Computed values

AgCd (Pm-3m), (110) surface; RPBE (remark: relaxed again to a volume 9% larger than its try's); adsorption energy of atomic sulfur at the GGA-RPBE level: -0.46 eV